Simulation summary

formula  symmetry  functional  remark  result
AlSc$_2$Mg  Fm-3m, #225  PET-OMAD-S (machine-learned potential)  without LO-TO splitting  highest Γ-point phonon frequency 282 cm-1
InLiAs  P-3m1, #164  r²SCAN  -  ΔH$_f$ -0.58 eV atom⁻¹
TiS2  Pca21  HISS+SOC  -  calculated direct band gap 1.569 eV
CaInFeF6  P3m1  r²SCAN  -  directionally averaged hole effective mass (harmonic mean) 1.876 m_e; highest spin moment of any atom 4.115 μB
Rh$_2$Ru  P-3m1, #164  r²SCAN  -  electron-phonon resistivity at 300 K 7.0 uOhm cm
MoZrCN  P31m, #157  PET-OMAD-S (machine-learned potential)  -  elastic tensor component C$_{44}$ 137.7 GPa; Hill-averaged Poisson ratio 0.301; longitudinal sound velocity v$_l$ (polycrystalline) 7.378 km/s; aggregate shear-wave velocity V$_S$ 3.935 km/s; Debye temperature from elastic wave velocities 574.0 K
Ga$_3$Ca$_2$Ge  Cm, #8  r2SCAN-L  -  mean atomic volume 21.2 Å³/atom
Zr$_2$HfSe$_3$Te$_3$  P3m1, #156  HSEsol  -  calculated bandgap 0.00 eV
MoNb$_3$  Immm, #71  LDA  -  mean atomic volume 16.6 Å³/atom
SnLa$_3$O  Imm2, #44  GGA-PBEsol  -  mean atomic volume 26.9 Å³/atom
HgMnS$_2$  Pmc2$_1$, #26  PET-OMat-S (machine-learned potential)  not the ground state  Voigt–Reuss–Hill shear modulus 14.94 GPa; VRH-averaged elastic modulus E 41.04 GPa; Hill-averaged Poisson ratio 0.374; longitudinal sound velocity v$_l$ (polycrystalline) 3.689 km/s; aggregate shear-wave velocity V$_S$ 1.655 km/s; Debye temperature from elastic wave velocities 191.8 K
PtPd$_2$Rh$_3$O$_6$  C2/m, #12  HSE12s  -  mean density of states in a window of roughly ±0.4 eV centred on E$_F$ 0.076 states/eV per atom; max. Γ phonon freq. (computed cell) 750.7 cm-1; alloy formation enthalpy from the R-3m parent compounds RhPdO$_2$ and RhPtO$_2$ 4.221 meV/atom